First-principles data

## c-Si, N in an interstitial position adjacent to S at a substitutional site, charge +1, Cs symmetry, local vibrational mode: the 2nd highest of 3
DFT (r2SCAN) results
harmonic wavenumber: 688 cm⁻¹
harmonic frequency calculated in the 64-atom host supercell with one k-point: 707 cm⁻¹
harmonic vibrational frequency with the defect's ¹⁴N replaced by ¹⁵N: 675 cm⁻¹
harmonic frequency with one ²⁸Si atom 1.73 Å from the defect's N replaced by ³⁰Si: 682 cm⁻¹